Calculated properties

1. hcp magnesium metal, (0001) plane strained biaxially by +2%: RPBE density of states N(E) averaged over approximately EF ± 0.2 eV 0.414 states/eV per atom, ⟨vF⟩ 9.937 10⁵ m/s
2. C15 CaAl2 (Fd-3m), at 0.5 GPa: vdW-DF-cx density of states N(E) averaged over approximately EF ± 0.2 eV 0.470 states/eV per atom
3. GaAlNAs (P3m1), -1.2% uniaxial strain along [11-20]: PBEsol density of states N(E) averaged over approximately EF ± 0.2 eV 0.105 states/eV per atom, strain energy per atom 0.888 meV per atom, tension-positive uniaxial stress -1.571 GPa
4. A15 vanadium-gallium: PBEsol density of states N(E) averaged over approximately EF ± 0.2 eV 1.854 states/eV per atom